First-principles data

CoRh [Amm2, orthorhombic] by MACE-MPA-0 (machine-learned potential) -> Voigt–Reuss–Hill shear modulus 95.80 GPa, Hill Young's modulus EH 250.4 GPa, ν (Hill average) 0.307, longitudinal wave speed cL in a polycrystal 5.718 km/s, vt (polycrystal) 3.017 km/s, elastic-constant Debye temperature TD 429.6 K
LuO8TaTi2 [I-4m2, tetragonal] by PET-OMat-S+D3(BJ) (machine-learned potential) -> Voigt–Reuss–Hill shear modulus 53.18 GPa, Hill Young's modulus EH 146.3 GPa, elastic stiffness c11 332.8 GPa, elastic stiffness c12 106.4 GPa, elastic stiffness c13 128.3 GPa, elastic stiffness c33 382.9 GPa
Cd2HgTe6Zn3 [P3m1, trigonal] by PET-MAD-S 1.6 (machine-learned potential) -> Voigt–Reuss–Hill shear modulus 18.06 GPa, Hill Young's modulus EH 47.38 GPa, elastic stiffness c11 68.17 GPa, elastic stiffness c12 28.38 GPa, elastic stiffness c13 26.01 GPa, elastic stiffness c33 80.87 GPa
BeCd3O4 [I-42m, tetragonal] by MACE-MPA-0 (machine-learned potential) -> Voigt–Reuss–Hill shear modulus 33.96 GPa, Hill Young's modulus EH 92.65 GPa, elastic stiffness c11 143.8 GPa, elastic stiffness c12 98.05 GPa, elastic stiffness c13 99.66 GPa, elastic stiffness c33 141.1 GPa
GaInSe3 [P63/mmc, hexagonal] by PBEsol -> Voigt–Reuss–Hill shear modulus 16.65 GPa, Hill Young's modulus EH 45.84 GPa, elastic stiffness c11 82.20 GPa, elastic stiffness c12 68.90 GPa, elastic stiffness c13 35.52 GPa, elastic stiffness c33 112.6 GPa
GaInN8Sc6 [R3m, rhombohedral] by PET-OMat-S+D3(BJ) (machine-learned potential) -> Voigt–Reuss–Hill shear modulus 121.9 GPa, Hill Young's modulus EH 303.9 GPa, elastic stiffness c11 393.3 GPa, elastic stiffness c12 119.6 GPa, elastic stiffness c13 95.44 GPa, elastic stiffness c33 392.6 GPa
SrPbF6 [Fm-3m] by PBEsol -> Voigt–Reuss–Hill shear modulus 17.47 GPa, Hill Young's modulus EH 46.66 GPa, elastic stiffness c11 125.5 GPa, elastic stiffness c12 8.06 GPa, elastic stiffness c44 5.28 GPa
MgTiZr2 [P4/mmm, tetragonal] by PET-MAD-S 1.6 (machine-learned potential) -> Voigt–Reuss–Hill shear modulus 25.04 GPa, Hill Young's modulus EH 66.87 GPa, elastic stiffness c11 110.5 GPa, elastic stiffness c12 30.36 GPa, elastic stiffness c13 56.75 GPa, elastic stiffness c33 103.4 GPa